Simulation summary

PET-OMat-S (machine-learned potential) predicts that MnFeCo2 in P4/mmm has a C44 of 115.4 GPa and a VRH Poisson's ratio of 0.262. SevenNet-l3i5+D3(BJ) (machine-learned potential) gives Cl₂I₂MgRb₂ in I4/mmm, tetragonal a C44 of 4.89 GPa, a VRH Poisson's ratio of 0.310, a longitudinal wave speed cL in a polycrystal of 2.986 km/s, a transverse elastic wave velocity in the polycrystal of 1.567 km/s and a ΘD (elastic) of 162.3 K. DFT-PBEsol gives PbSSe₂Sn₂ in I4/mmm, tetragonal a C44 of 15.58 GPa, a VRH Poisson's ratio of 0.281, a longitudinal wave speed cL in a polycrystal of 3.774 km/s, a transverse elastic wave velocity in the polycrystal of 2.082 km/s and a ΘD (elastic) of 233.1 K. SevenNet-0 (machine-learned potential) gives HfIn₃Pd₄ in I4/mmm, tetragonal (remark: doubtful: it relaxed to a cell whose proportions differ from the given one's by over 8%) a C44 of 39.93 GPa, a VRH Poisson's ratio of 0.431, a longitudinal wave speed cL in a polycrystal of 3.752 km/s, a transverse elastic wave velocity in the polycrystal of 1.308 km/s and a ΘD (elastic) of 168.8 K.